Computed values

crystal & space group & case & theory & remark & result & expt. \\
\hline
zinc-blende CuCl & F-43m & (110) surface, 11.2 Å film & HSE06 & - & conduction band minimum below the vacuum level 3.5 eV & - \\
Sc$_{2}$Ge$_{2}$Te$_{5}$ & P$\bar{3}$m1 & bromine substituting for tellurium (next to 6 Ge), substitution level 1/20 & SevenNet-l3i5 (machine-learned potential) & doubtful: it includes the strain energy of another functional's geometry & energy of substitution -0.2 eV & - \\
In$_{2}$TeSe & P3m1 & - & SevenNet-0+D3(BJ) (machine-learned potential) & - & ΔE$_{f}$ -0.4 eV atom⁻¹ & - \\
wurtzite InSb & - & (10$\bar{1}$0)-oriented surface, t$_{film}$ = 4.0 Å & WC & - & conduction band minimum below the vacuum level 3.5 eV & InSb (zincblende, F-43m): electron affinity 4.59 eV (298 K) \\